Simulation summary

tetragonal Mg2SeS (P-4m2) by r2SCAN -> shallow-donor binding energy in the hydrogenic effective-mass approximation 101.5 meV, effective Bohr radius of a hydrogenic donor 11.0 angstrom, static relative permittivity ε_r screening a point charge 6.5